r²SCAN + SOC gives CuAuAl₂O₄ (copper gold aluminum oxide) (P6̄m2, no. 187) a r2SCAN+SOC band gap of 1.30 eV.
r2SCAN meta-GGA gives the Y-Ir-Sn compound Y₄Ir₇Sn₆ (Im3̄m, no. 229) a 400–700 nm absorption cross section per volume of a sphere in water in the small-particle limit of 9.1 μm²/μm³ and a 700–1350 nm absorption cross section per volume of a sphere in water in the small-particle limit of 2.9 μm²/μm³.
r²SCAN+rVV10 predicts that Cs₂GeI₂Br₂ (I4/mmm, no. 139) has a Cs 5p orbital occupancy per atom of 6.0, a centre of gravity of the occupied Cs 5p states with respect to the top of the valence band of -8.60 eV, a Ge 4s orbital occupancy per atom of 1.9, a centre of gravity of the occupied Ge 4s states with respect to the top of the valence band of -7.15 eV, a Ge 4p orbital occupancy per atom of 1.9 and an I 5p orbital occupancy per atom of 5.3.
r²SCAN+rVV10 gives Zr₆RuBr₁₅ (zirconium ruthenium bromide) (Im3̄m, no. 229) a magnetisation μ_0M of 0.018 T and a Fermi-level spin polarization of -90 %.
r2SCAN meta-GGA gives Ac₂MnSbS₆ (P2₁/c, no. 14) an average volume of manganese atoms by Bader partitioning of 10.9 Å³, an average volume of actinium atoms by Bader partitioning of 24.2 Å³, an average volume of antimony atoms by Bader partitioning of 17.6 Å³ and an average volume of sulfur atoms by Bader partitioning of 27.3 Å³.
r2SCAN meta-GGA predicts that scheelite-type KOsO₄ has a m_e* of 5.70 m0.
r2SCAN meta-GGA gives AlTaW₂O₈ (aluminum tantalum tungsten oxide) (P2/c, no. 13) a Néel transition temperature of 155 K, a mean-field critical temperature of 841 K, a Curie-Weiss temperature θ_CW of -1040 K, a bandwidth of spin-wave excitations of 280 meV, a maximum spin-wave velocity of 120 km s⁻¹ and a minimum spin-wave velocity of 23 km s⁻¹.
r²SCAN+U predicts that Ba₂Bi₂CuZnF₁₄ (C2/c, no. 15) has a volume of 15 Å³/atom.